First-principles data

Crystal	Space group	System	Functional	Result
tetragonal Pb2CdSnTe4 (lead cadmium tin telluride)	P4mm, No. 99	(110)-oriented surface, 12.6 Å thick layer	LDA	work function 4.62 eV
trigonal intermetallic Fe5Sn	P-3m1, No. 164	neutral antisite Sn on the Fe sublattice (next to 8 Fe and 3 Sn), supercell size: 36 atoms	GAM	DOS within ~0.4 eV of E_F 0.618 states/eV per atom; spin polarization near the Fermi level -43.50 %; highest spin moment of any atom 2.720 μ_B